1. amorphous SiO2 with 4.1 OH per nm², reaction Mo(cht)(CO)3 → Mo(cht)(CO)2* + CO (Mo(cht)(CO)3 = tricarbonyl(cycloheptatriene)molybdenum) at a full inhibitor layer of (dimethylamino)trimethylsilane (bound by SiMe3(NMe2) + H* → SiC3H9* + C2H7N; 2.8 per nm²), 1.45 nm² cell, gas at 10 Pa: transition-state theory on ωB97M-V//r²SCAN+rVV10 (remark: not checked against measurements; a spectator ligand has slipped on or left its metal; from a constrained structure, not a true saddle; one patch of a glass that a learned potential made; the slab has a lower form; with estimated vibrations) log10 of the net turnover frequency in s⁻¹ at 150 °C, neglecting competing reactions -26.9, log10 of the net turnover frequency in s⁻¹ at 250 °C, neglecting competing reactions -22.0, log10 of the net turnover frequency in s⁻¹ at 350 °C, neglecting competing reactions -18.6